[DD-r2SCAN + one-dimensional multiphonon theory with HSE06 coupling] wurtzite ZnO, As_O center, net spin 1 μB at charge +2 and 2 μB at charge +1, in a metastable form at charge +2 (remark: one charge is never the lowest (negative U); a lower electronic state was found; such values missed their lab check badly, and real capture can be far faster): hole-capture cross section of the +1 charge state at 300 K, direct multiphonon process = 4.8e-18 cm²
[DD-r2SCAN + one-dimensional multiphonon theory with HSE06 coupling] 3C-SiC (F-43m), Si on C's site, net spin 1 μB at charge +1 and 0 μB at charge 0 (remark: the carrier changes its orbital on the way; from an extrapolated curve; such values missed their lab check badly, and real capture can be far faster): hole-capture cross section of the 0 charge state at 300 K, direct multiphonon process = 1.7e-14 cm²
[r2SCAN + one-dimensional multiphonon theory with HSE06 coupling] monoclinic HfO₂ (P2₁/c, monoclinic), Ti_Hf–Nᵢ complex, net spin 0 μB at charge +1 and 1 μB at charge 0, in a metastable form at charge +1 (remark: one charge is never the lowest (negative U); the host also self-traps holes; depends on where the coupling is taken; such values missed their lab check badly, and real capture can be far faster): hole-capture cross section of the 0 charge state at 300 K, direct multiphonon process = 1e-14 cm²
[DD-r2SCAN + one-dimensional multiphonon theory with HSE06 coupling] beta-Si₃N₄, Ge_Si–Hᵢ complex, net spin 1 μB at charge -2 and 0 μB at charge -3, in a metastable form at charge -2 (remark: it has rearranged away from the named sites; one charge is never the lowest (negative U); the pair isn't bound at some charges; the repulsion is overstated; such values missed their lab check badly, and real capture can be far faster): direct multiphonon electron capture cross-section at 300 K, charge state -2 = 2.8e-20 cm²
[HISS + one-dimensional multiphonon theory with HSE06 coupling] ordered Hf₀.₅Zr₀.₅O₂ (Pc, monoclinic), W_Hf–Hᵢ complex, net spin 2 μB at charge -1 and 1 μB at charge -2, in a metastable form at charge -2 (remark: such values missed their lab check badly, and real capture can be far faster): direct multiphonon electron capture cross-section at 300 K, charge state -1 = 1.9e-16 cm²
[HSE06 + one-dimensional multiphonon theory] wurtzite AlN, Oᵢ center, net spin 1 μB at charge -1 and 0 μB at charge -2, in a metastable form at charge -2 (remark: one charge is never the lowest (negative U); one vibration describes it poorly; other routes probably dominate; such values missed their lab check badly, and real capture can be far faster): hole-capture cross section of the -2 charge state at 300 K, direct multiphonon process = 3e-20 cm², hole-capture cross section of the -2 charge state at 150 K, direct multiphonon process = 3.1e-20 cm², hole-capture cross section of the -2 charge state at 450 K, direct multiphonon process = 5.1e-20 cm², hole trapping coefficient at 300 K via direct multiphonon emission, trap charge state -2 prior to capture = 2.8e-13 cm³/s, thermal activation energy of σp near 300 K, hole capture by the defect in charge state -2 = 0.02 eV
[HISS + one-dimensional multiphonon theory with HSE06 coupling] ZnGaInO₄ (P2/m, monoclinic), Mg_Zn–V_In complex, with its cations ordered, on the In site with 6 O neighbours at a mean 2.19 Å, net spin 1 μB at charge 0 and 2 μB at charge -1, in a metastable form at charge 0 (remark: the same atoms are lower as another defect; may be a broken-symmetry spin state; the pair isn't bound at some charges; from an extrapolated curve; near or past the s-wave limit, so it only shows fast capture; such values missed their lab check badly, and real capture can be far faster): hole-capture cross section of the -1 charge state at 300 K, direct multiphonon process = 1.6e-13 cm²
[r2SCAN + one-dimensional multiphonon theory with HSE06 coupling] zincblende ZnS, Ti_Zn center, net spin 1 μB at charge +1 and 2 μB at charge 0 (remark: other routes probably dominate; such values missed their lab check badly, and real capture can be far faster): direct multiphonon electron capture cross-section at 300 K, charge state +1 = 8.5e-22 cm²
[r2SCAN + one-dimensional multiphonon theory with HSE06 coupling] α-Al₂O₃, Ge_Al center, net spin 1 μB at charge 0 and 0 μB at charge -1 (remark: one charge is never the lowest (negative U); such values missed their lab check badly, and real capture can be far faster): direct multiphonon electron capture cross-section at 300 K, charge state 0 = 2.2e-15 cm²
[HISS + one-dimensional multiphonon theory with HSE06 coupling] rutile TiO₂ (P4₂/mnm, tetragonal), Ni_Ti center, net spin 2 μB at charge +2 and 1 μB at charge +1 (remark: the same atoms are lower as another defect; the spin is unsure; one charge is never the lowest (negative U); depends on the cell's size; the host also self-traps holes; such values missed their lab check badly, and real capture can be far faster): hole-capture cross section of the +1 charge state at 300 K, direct multiphonon process = 7.6e-15 cm²
[r2SCAN + one-dimensional multiphonon theory with HSE06 coupling] zincblende GaAs, Cl_As center, net spin 0 μB at charge +2 and 1 μB at charge +1 (remark: one charge is never the lowest (negative U); one charge would lose its carrier to a band; such values missed their lab check badly, and real capture can be far faster): direct multiphonon electron capture cross-section at 300 K, charge state +2 = 2.6e-14 cm²
[HISS + one-dimensional multiphonon theory with HSE06 coupling] rutile SnO2 (P42/mnm), Ir on Sn's site, net spin 1 μB at charge +2 and 2 μB at charge +1 (remark: depends on where the coupling is taken; such values missed their lab check badly, and real capture can be far faster): hole-capture cross section of the +1 charge state at 300 K, direct multiphonon process = 4.3e-20 cm²
[HSE06 + one-dimensional multiphonon theory] baddeleyite (ZrO₂), Ga_Zr center, net spin 2 μB at charge +1 and 1 μB at charge 0, in a metastable form at charge 0 (remark: the same atoms are lower as another defect; the carrier changes its orbital on the way; the host also self-traps holes; from an extrapolated curve; such values missed their lab check badly, and real capture can be far faster): hole-capture cross section of the 0 charge state at 300 K, direct multiphonon process = 1.9e-15 cm², hole-capture cross section of the 0 charge state at 150 K, direct multiphonon process = 6.4e-16 cm², hole-capture cross section of the 0 charge state at 450 K, direct multiphonon process = 3.2e-15 cm², hole trapping coefficient at 300 K via direct multiphonon emission, trap charge state 0 prior to capture = 1.2e-08 cm³/s, thermal activation energy of σp near 300 K, hole capture by the defect in charge state 0 = 0.04 eV
[HSE06 + one-dimensional multiphonon theory] c-Si, Bi_Si–Pt_Si complex, net spin 0 μB at charge +1 and 1 μB at charge 0 (remark: the spin is unsure; the carrier changes its orbital on the way; from an extrapolated curve; such values missed their lab check badly, and real capture can be far faster): hole-capture cross section of the 0 charge state at 300 K, direct multiphonon process = 4.8e-14 cm², hole-capture cross section of the 0 charge state at 150 K, direct multiphonon process = 4.3e-14 cm², hole-capture cross section of the 0 charge state at 450 K, direct multiphonon process = 4e-14 cm², hole trapping coefficient at 300 K via direct multiphonon emission, trap charge state 0 prior to capture = 7.4e-07 cm³/s, thermal activation energy of σp near 300 K, hole capture by the defect in charge state 0 = -0.01 eV
[DD-r2SCAN + one-dimensional multiphonon theory with HSE06 coupling] beta-Ga2O3 (C2/m), Re on Ga's site, on the Ga site with 6 O neighbours at a mean 2.00 Å, net spin 2 μB at charge +2 and 3 μB at charge +1 (remark: the carrier changes its orbital on the way; other routes probably dominate; such values missed their lab check badly, and real capture can be far faster): direct multiphonon electron capture cross-section at 300 K, charge state +2 = 1.8e-24 cm²
[DD-r2SCAN + one-dimensional multiphonon theory with HSE06 coupling] cubic BAs (F-43m, cubic), Sc_B center, net spin 1 μB at charge +1 and 0 μB at charge 0 (remark: it has rearranged away from the named sites; from an extrapolated curve; such values missed their lab check badly, and real capture can be far faster): hole-capture cross section of the 0 charge state at 300 K, direct multiphonon process = 4.5e-15 cm²
[HSE06 + one-dimensional multiphonon theory] hexagonal La₂O₃ (P-3m1, trigonal), Hf_La center, net spin 1 μB at charge 0 and 0 μB at charge -1, in a metastable form at charge 0 (remark: one charge is never the lowest (negative U); near or past the s-wave limit, so it only shows fast capture; such values missed their lab check badly, and real capture can be far faster): direct multiphonon electron capture cross-section at 300 K, charge state 0 = 1.7e-14 cm², direct multiphonon electron capture cross-section at 150 K, charge state 0 = 2.2e-14 cm², direct multiphonon electron capture cross-section at 450 K, charge state 0 = 1.4e-14 cm², direct multiphonon electron capture coefficient at 300 K for the defect in charge state 0 = 1.9e-07 cm³/s, thermal activation energy of σn near 300 K, electron capture at q = 0 = -0.01 eV
[HSE06 + one-dimensional multiphonon theory] wurtzite GaN (P63mc), Zn on Ga's site next to a vacancy of N, net spin 1 μB at charge +1 and 0 μB at charge 0 (remark: one charge is never the lowest (negative U); other routes probably dominate; such values missed their lab check badly, and real capture can be far faster): direct multiphonon electron capture cross-section at 300 K, charge state +1 = 1.1e-18 cm², direct multiphonon electron capture cross-section at 150 K, charge state +1 = 5.5e-20 cm², direct multiphonon electron capture cross-section at 450 K, charge state +1 = 1.2e-17 cm², direct multiphonon electron capture coefficient at 300 K for the defect in charge state +1 = 2.9e-11 cm³/s, thermal activation energy of σn near 300 K, electron capture at q = +1 = 0.15 eV
[HSE06 + one-dimensional multiphonon theory] zincblende GaSb (F-43m, cubic), Ti_Ga center, net spin 1 μB at charge 0 and 2 μB at charge -1 (remark: other routes probably dominate; such values missed their lab check badly, and real capture can be far faster): direct multiphonon electron capture cross-section at 300 K, charge state 0 = 2.1e-19 cm², direct multiphonon electron capture cross-section at 150 K, charge state 0 = 9.4e-21 cm², direct multiphonon electron capture cross-section at 450 K, charge state 0 = 1.1e-18 cm², direct multiphonon electron capture coefficient at 300 K for the defect in charge state 0 = 1.3e-11 cm³/s, thermal activation energy of σn near 300 K, electron capture at q = 0 = 0.11 eV
[HSE06 + one-dimensional multiphonon theory] diamond-cubic Ge (Fd-3m), B on Ge's site next to a vacancy of Ge, net spin 1 μB at charge 0 and 0 μB at charge -1 (remark: the spin is unsure; the pair isn't bound at some charges; from an extrapolated curve; near or past the s-wave limit, so it only shows fast capture; such values missed their lab check badly, and real capture can be far faster): hole-capture cross section of the -1 charge state at 300 K, direct multiphonon process = 4.5e-13 cm², hole-capture cross section of the -1 charge state at 150 K, direct multiphonon process = 8.5e-13 cm², hole-capture cross section of the -1 charge state at 450 K, direct multiphonon process = 2.8e-13 cm², hole trapping coefficient at 300 K via direct multiphonon emission, trap charge state -1 prior to capture = 8.4e-06 cm³/s, thermal activation energy of σp near 300 K, hole capture by the defect in charge state -1 = -0.03 eV
[HSE06 + one-dimensional multiphonon theory] diamond (C), Zr_C center, net spin 0 μB at charge 0 and 1 μB at charge -1 (remark: such values missed their lab check badly, and real capture can be far faster): direct multiphonon electron capture cross-section at 300 K, charge state 0 = 1.6e-15 cm², direct multiphonon electron capture cross-section at 150 K, charge state 0 = 1.3e-15 cm², direct multiphonon electron capture cross-section at 450 K, charge state 0 = 1.5e-15 cm², direct multiphonon electron capture coefficient at 300 K for the defect in charge state 0 = 2.7e-08 cm³/s, thermal activation energy of σn near 300 K, electron capture at q = 0 = 0.00 eV